First-principles data

Pb3Si3Ge2 [Pmm2] | PET-MAD-S 1.6 (machine-learned potential) | bulk modulus: 54 GPa
ScSbSe3 [P21/m] | PET-OMAD-S (machine-learned potential) | bulk modulus: 26 GPa
HfCu3Se2S2 [Cmm2] | PET-MAD-S 1.6 (machine-learned potential) | bulk modulus: 33 GPa
PbSiGe6 [I-4] | GGA-PBEsol | bulk modulus: 62 GPa
YRhS [F-43m] | GGA-PBEsol | bulk modulus: 118 GPa
Ag2Ni5 [I4/mmm] | MACE-MPA-0 (machine-learned potential) | bulk modulus: 150 GPa
ordered Cd0.75Hg0.25S0.5Te0.5 [P3m1] | Stillinger-Weber (force field) | bulk modulus: 48 GPa
Cs2PtP2 [Cmcm] | LDA | bulk modulus: 27 GPa